Computed values

We ran r2SCAN+rVV10 on barium stannate (110) [Pm-3m]/magnesium bismuthate (110) [P4$_2$/mnm] and found that its work of separation is 1.81 J/m², its shortest distance across is 2.02 Å and its interface dipole is -1.13 eV.
We ran r2SCAN+rVV10 on zinc telluride (110) [F-43m]/cesium hexachlorostannate (110) [Fm-3m] and found that its work of separation is 0.115 J/m², its shortest distance across is 3.53 Å and its interface dipole is -0.0407 eV.
When lanthanum(0001) [P6$_3$/mmc]/alumina(0001) [R-3c] is calculated with r2SCAN+rVV10 (remark: this method failed a lab check: work of separation), the work of separation is 2.19 J/m².
We ran r2SCAN+rVV10 on TiIr$_3$(110) [Pm-3m]/cadmium fluoride (110) [Fm-3m] (remark: this method failed a lab check: work of separation) and found that its work of separation is 2.08 J/m².
When platinum(110) [Fm-3m]/silver hexafluoroantimonate (110) [Ia-3] is calculated with r2SCAN+rVV10 (remark: this method failed a lab check: work of separation), the work of separation is 0.818 J/m².
We ran r2SCAN+rVV10 on indium nitride (11-20) [P6$_3$mc]/gallium arsenide (110) [F-43m] and found that its work of separation is 1.09 J/m², its shortest distance across is 1.93 Å and its interface dipole is -0.167 eV.
When cadmium selenide (100) [F-43m]/Cu$_2$ZnGeTe$_4$(100) [I-4], coincidence cell 2 is calculated with r2SCAN+rVV10, the work of separation is 1.53 J/m², the shortest distance across is 2.38 Å and the interface dipole is 0.744 eV.
We ran r2SCAN+rVV10 on ThIr$_5$(0001) [P6/mmm]/tungsten diselenide (0001) [P6$_3$/mmc] (remark: this method failed a lab check: work of separation) and found that its work of separation is 1.23 J/m².
When Pm-3m TbMg(100) on C2/m CuAl(001) is calculated with r2SCAN+rVV10, the work of separation is 3.15 J/m², the shortest distance across is 2.65 Å and the contact potential is -1.56 eV.
When zirconium tritelluride (001) [P2$_1$/m]/sodium chloride (100) [Fm-3m] is calculated with r2SCAN+rVV10 (remark: this method failed a lab check: work of separation), the work of separation is 0.255 J/m².
When gallium(II) sulfide (0001) [P6$_3$/mmc]/chromium(III) chloride (0001) [R-3] is calculated with r2SCAN+rVV10, the work of separation is 0.247 J/m², the shortest distance across is 3.72 Å and the interface dipole is 0.0310 eV.
We ran r2SCAN+rVV10 on hafnium nitride (100) [Fm-3m]/aluminum nitride (10-10) [P6$_3$mc] (remark: this method failed a lab check: work of separation) and found that its work of separation is 1.94 J/m².